With r2SCAN+rVV10, we obtain for CoGeNS2 in Pnma a volume of 14.8 Å³ per atom.
Calculations on BeLiN₈Sc₅V₂ in P2/m, #10 with r2SCAN yield a bulk modulus of 204 GPa.
With r2SCAN, we obtain for Cu3RuO5 in P-1 a density of 6.33 g/cm³, an energy above competing phases of 147 meV/atom, a cohesive energy of 4.34 eV/atom and a states at Fermi level of 0.31 per eV per atom.
With r2SCAN, we obtain for Hf₅Nb₇S₅Te in P4mm, #99 a calculated band gap of 0.00 eV.